Computed values

compound; symmetry; case; functional; total magnetic moment per atom [Bohr magnetons per atom]
MgTi2Co3; P4/mmm; -; DFT-PBEsol; 0.10
WCo5; P-62m; (10-10) slab, 11.3 Å thick layer; DFT-r2SCAN; 1.16